First-principles data

According to r2SCAN+rVV10, a freestanding ZrO₂ membrane with (-101) faces and 6 cation layers, derived from the monoclinic P21/c polymorph (bare) (remark: not checked against measurements) has an average bond length d_avg in cation layer 1 from the surface (mean of both sides of the slab) of 2.044 Å, an average bond length d_avg in cation layer 2 from the surface (mean of both sides of the slab) of 2.138 Å and an average bond length d_avg in cation layer 3 from the surface (mean of both sides of the slab) of 2.163 Å.

At the r2SCAN+rVV10 level, a slab model of the tetragonal Hf₀.₅Zr₀.₅O₂ (112) surface (P42/nmc, free-standing, 16 cation layers) (indexed on a 3.6 × 3.6 × 5.2 Å cell, Hf and Zr in alternate planes, bare) (remark: not checked against measurements; it may have no barrier to the lower form; only metastable) shows an average bond length d_avg in cation layer 1 from the surface (mean of both sides of the slab) of 2.077 Å, an average bond length d_avg in cation layer 2 from the surface (mean of both sides of the slab) of 2.100 Å, an average bond length d_avg in cation layer 3 from the surface (mean of both sides of the slab) of 2.143 Å, an average bond length d_avg in cation layer 4 from the surface (mean of both sides of the slab) of 2.133 Å, an average bond length d_avg in cation layer 5 from the surface (mean of both sides of the slab) of 2.151 Å and an average bond length d_avg in cation layer 6 from the surface (mean of both sides of the slab) of 2.144 Å.

According to r2SCAN+rVV10, a slab model of the tetragonal HfO₂ (100) surface (P42/nmc, free-standing, 8 cation layers) (indexed on a 3.6 × 3.6 × 5.2 Å cell, with 3 HF taken up on each face per 37 Å² cell) (remark: not checked against measurements; it may have no barrier to the lower form; only metastable) has an average bond length d_avg in cation layer 1 from the surface (mean of both sides of the slab) of 2.083 Å, an average bond length d_avg in cation layer 2 from the surface (mean of both sides of the slab) of 2.143 Å, an average bond length d_avg in cation layer 3 from the surface (mean of both sides of the slab) of 2.135 Å and an average bond length d_avg in cation layer 4 from the surface (mean of both sides of the slab) of 2.143 Å.